HSE06 run on TaV2Mn3(1 0 1) (P4/mmm), 8.3 Å slab finished: work function = 4.04 eV
SevenNet-0 (machine-learned potential) run on Sc4TiAl3 (P4/mmm), Hf_Sc center, site fraction 1/16 (remark: doubtful: it relaxed to a cell whose proportions differ from the given one's by over 8%) finished: substitution energy = -0.16 eV
PBEsol run on Pb4Ti2ZrSnO12 (Fmm2) (remark: doubtful: two programs disagree under PBEsol) finished: electron effective mass = 0.32 m_e
mBEEF run on Hf2NiSi2 (P4/mbm) (remark: doubtful: it includes the strain energy of another functional's geometry) finished: formation energy = -0.73 eV/atom
PBEsol+U run on Ba2ScAgO4 (P4/mmm), Cd substituting for Sc, 1 in 4 finished: calculated widest gap near the Fermi level = 1.788 eV, calculated gap between filled and empty levels = 0.000 eV
r²SCAN run on CaCuAl (I4/mmm), neutral Cu interstitial, 30-atom cell, from the pure elements finished: formation energy = 0.75 eV
r2SCAN+SOC run on MgYCu4 (F-43m) finished: density of states within about 0.4 eV of the Fermi level = 0.429 states/eV per atom
r²SCAN run on La3Au2Ag3(10-10) (P-62m), 12.9 Å slab finished: mean distance to the nearest neighbour = 2.928 Å, distance between the film's outermost nuclei = 11.39 Å, shortest distance between two atoms = 2.762 Å
PBEsol run on double perovskite La2CoPtO6(0 1 0), 5.8 Å slab finished: mean distance to the nearest neighbour = 1.988 Å, distance between the film's outermost nuclei = 4.836 Å, shortest distance between two atoms = 1.752 Å
GFN1-xTB (tight binding) run on Ga3Al2P2As3 (C2) finished: shear modulus (Hill average) = 32.45 GPa, Young's modulus (Hill average) = 83.24 GPa, Poisson's ratio (Hill average) = 0.282, Vickers hardness (empirical estimate) = 4.900 GPa
HISS run on ScCu6O8 (Fm-3m), neutral O vacancy, 30-atom cell finished: density of states within about 0.4 eV of the Fermi level = 0.296 states/eV per atom
PBEsol run on MoGaO4 (I41md), neutral Ga_Mo center, relative to the pure elements, supercell of 36 atoms (remark: doubtful) finished: formation energy = 0.33 eV